compound & symmetry & case & theory & surface energy γ [J m-2] \\
\hline
TiCuAl2 & P4/mmm & (111) surface & r²SCAN & 1.91 \\